Calculated properties

PuPaNa2S4 (P2/m)
functional: DFT-r2SCAN
Drude plasma frequency: 0.91 eV
rms band velocity at the Fermi level: 1.55 ×10⁵ m/s
ρλ: 95.0 ×10⁻¹⁶ Ω m²
lowest free-carrier plasma energy: 0.57 eV
largest principal value of ωp: 1.31 eV
figure of merit ρλ along the optimal transport axis: 44.8 ×10⁻¹⁶ Ω m²

Mn8La21C12Sb7 (Fm-3m)
functional: DFT-r2SCAN
Drude plasma frequency: 1.10 eV
rms band velocity at the Fermi level: 1.46 ×10⁵ m/s
ρλ: 64.7 ×10⁻¹⁶ Ω m²

AlPt9Ti2 (P4/mmm)
functional: DFT-r2SCAN
Drude plasma frequency: 2.92 eV
rms band velocity at the Fermi level: 3.72 ×10⁵ m/s
ρλ: 23.8 ×10⁻¹⁶ Ω m²
lowest free-carrier plasma energy: 2.83 eV
largest principal value of ωp: 2.96 eV
figure of merit ρλ along the optimal transport axis: 23.5 ×10⁻¹⁶ Ω m²

Hf4AsTe5 (C2/m)
functional: r2SCAN+rVV10
Drude plasma frequency: 2.35 eV
rms band velocity at the Fermi level: 4.41 ×10⁵ m/s
ρλ: 41.9 ×10⁻¹⁶ Ω m²
lowest free-carrier plasma energy: 1.25 eV
largest principal value of ωp: 3.31 eV
figure of merit ρλ along the optimal transport axis: 21.4 ×10⁻¹⁶ Ω m²

AlMn2B2 (P4/mbm)
functional: DFT-r2SCAN
Drude plasma frequency: 1.32 eV
rms band velocity at the Fermi level: 1.91 ×10⁵ m/s
ρλ: 60.2 ×10⁻¹⁶ Ω m²
lowest free-carrier plasma energy: 1.07 eV
largest principal value of ωp: 1.72 eV
figure of merit ρλ along the optimal transport axis: 38.2 ×10⁻¹⁶ Ω m²

Sc3Mg3Rh2 (P-62m)
functional: DFT-r2SCAN
Drude plasma frequency: 3.39 eV
rms band velocity at the Fermi level: 3.47 ×10⁵ m/s
ρλ: 16.9 ×10⁻¹⁶ Ω m²
lowest free-carrier plasma energy: 3.15 eV
largest principal value of ωp: 3.50 eV
figure of merit ρλ along the optimal transport axis: 14.7 ×10⁻¹⁶ Ω m²

Zr3Ru2Ga4 (C2/m)
functional: DFT-r2SCAN
Drude plasma frequency: 2.96 eV
rms band velocity at the Fermi level: 2.93 ×10⁵ m/s
ρλ: 18.6 ×10⁻¹⁶ Ω m²
lowest free-carrier plasma energy: 2.35 eV
largest principal value of ωp: 3.52 eV
figure of merit ρλ along the optimal transport axis: 13.7 ×10⁻¹⁶ Ω m²

CsKReS4 (P21/m)
functional: r2SCAN+rVV10
Drude plasma frequency: 0.69 eV
rms band velocity at the Fermi level: 1.19 ×10⁵ m/s
ρλ: 134 ×10⁻¹⁶ Ω m²
lowest free-carrier plasma energy: 0.50 eV
largest principal value of ωp: 0.89 eV
figure of merit ρλ along the optimal transport axis: 86.1 ×10⁻¹⁶ Ω m²

RhNiV2 (P4/mmm)
functional: DFT-r2SCAN
Drude plasma frequency: 5.96 eV
rms band velocity at the Fermi level: 4.30 ×10⁵ m/s
ρλ: 6.37 ×10⁻¹⁶ Ω m²
lowest free-carrier plasma energy: 5.82 eV
largest principal value of ωp: 6.22 eV
figure of merit ρλ along the optimal transport axis: 6.32 ×10⁻¹⁶ Ω m²

IrPtTe3 (R-3m)
functional: r2SCAN+rVV10
Drude plasma frequency: 4.46 eV
rms band velocity at the Fermi level: 5.95 ×10⁵ m/s
ρλ: 15.7 ×10⁻¹⁶ Ω m²
lowest free-carrier plasma energy: 3.01 eV
largest principal value of ωp: 5.04 eV
figure of merit ρλ along the optimal transport axis: 12.4 ×10⁻¹⁶ Ω m²

Ca2NiIrSn4 (Amm2)
functional: DFT-r2SCAN
Drude plasma frequency: 4.08 eV
rms band velocity at the Fermi level: 6.09 ×10⁵ m/s
ρλ: 18.9 ×10⁻¹⁶ Ω m²
lowest free-carrier plasma energy: 3.63 eV
largest principal value of ωp: 4.33 eV
figure of merit ρλ along the optimal transport axis: 15.9 ×10⁻¹⁶ Ω m²

ScMg3Ni4 (P4/mmm)
functional: DFT-r2SCAN
Drude plasma frequency: 5.01 eV
rms band velocity at the Fermi level: 5.72 ×10⁵ m/s
ρλ: 12.3 ×10⁻¹⁶ Ω m²
lowest free-carrier plasma energy: 4.93 eV
largest principal value of ωp: 5.16 eV
figure of merit ρλ along the optimal transport axis: 12.2 ×10⁻¹⁶ Ω m²